First-principles data

ZrMoC2 (P-6m2) was studied in PW91, where its V/N equals 11.5 Å³/atom.